DFT results

Within DFT-HSE06, CsK₂CoO₂ in I4/mmm, #139 is found to have a calculated E_gap of 2.66 eV.
KGdTe4 in P4/nbm was studied in DFT-HSE06, where its calculated E_gap equals 0.73 eV.